Calculated properties

Crystal & Space group & System & Functional & Remark & Result \\
\hline
Ti₂CuAl & Pmmm, no. 47 & neutral Cu vacancy (VCu), 32-atom cell & WC & - & near-Fermi-level density of states (DOS, window half-width ≈ 0.4 eV) 0.952 states/eV per atom \\
Mo2N3 & Cm & neutral N interstitial, 30-atom cell, N-rich & HSE & doubtful: it includes the strain energy of another functional's geometry & E_form 3.7 eV \\
InAl₄N₅ & I4̄, no. 82 & - & PET-OMat-S (machine-learned potential) & without LO-TO splitting & highest-frequency Γ mode without LO–TO splitting 694 cm^-1 \\
BaSrAgB₂S₆ & Cm, no. 8 & - & PET-OMAD-S (machine-learned potential) & - & Hill-averaged shear modulus G_H 12.49 GPa; polycrystalline Young's modulus (Hill) 34.01 GPa; maximum phonon frequency at Γ (simulation cell) 894.6 cm^-1; Voigt-Reuss-Hill Poisson ratio ν_VRH 0.361; longitudinal sound speed in the polycrystalline material 3.869 km s⁻¹; v_t (polycrystal) 1.802 km s⁻¹ \\
Mo₈Cr & I4/mmm, no. 139 & - & r²SCAN & - & cell volume per atom 15 Å³/atom \\
Hf₂Zr₅TiC₄N₄ & C2/m, no. 12 & - & PET-OMat-S (machine-learned potential) & - & cell volume per atom 12 Å³/atom \\
Cd6S4SeTe & P1 & Mn substituting for Cd (next to 2 S, 1 Se and 1 Te), 1 in 12 & r²SCAN0 & - & theoretical widest band gap in the vicinity of the Fermi level 2.079 eV; theoretical gap between the highest occupied and lowest unoccupied levels 2.079 eV; net spin magnetic moment per cell 5 Bohr magnetons; largest on-site spin moment 4.525 Bohr magnetons \\
ULa₂O₆ & P3̄m1, no. 164 & (112̄0) face, 3.9 Å film & BLYP & - & electron affinity χ 3.3 eV \\
Ca4Zn3In & I4/mmm & - & PET-OMat-S (machine-learned potential) & without LO-TO splitting & highest-frequency Γ mode without LO–TO splitting 182 cm^-1 \\
Ta₁₄WMo & P4/mmm, no. 123 & neutral Ta vacancy (VTa) (site 2 of 5), 32-atom cell & GGA-PBEsol & - & near-Fermi-level density of states (DOS, window half-width ≈ 0.4 eV) 1.149 states/eV per atom \\
Ta₂WAl & P4/mmm, no. 123 & neutral Al vacancy (VAl), 32-atom cell & GGA-PBEsol & - & near-Fermi-level density of states (DOS, window half-width ≈ 0.4 eV) 0.629 states/eV per atom \\
Pd₁₂CuSn₃ & P4/mmm, no. 123 & substitutional Bi on the Sn site (BiSn) (site 1 of 2), 1 in 6 & HSE & - & substitution energy E_sub 0.9 eV \\
Hf₂RuRh & Fm3̄m, no. 225 & (110) face, 6.8 Å film & BEEF-vdW & - & WF 4.4 eV \\
SrRuSi₂ & P2₁/m, no. 11 & (010) face, 8.1 Å film & HSE & - & theoretical VBM–CBM gap 0.0 eV \\
Nb₃In & Pm3̄n, no. 223 & substitutional Na on the In site (NaIn), 1 in 8 & DFT-LDA & - & near-Fermi-level density of states (DOS, window half-width ≈ 0.4 eV) 1.329 states/eV per atom \\
Tl₂SeI₄ & I4/mmm, no. 139 & neutral Tl vacancy (VTl), 28-atom cell, from the pure elements & GGA-PBEsol & doubtful & E_form 1.5 eV \\